zirconium niobium carbide (Zr2Nb4C3) in P-3m1 by r2SCAN+SOC → formation energy -0.62 eV/atom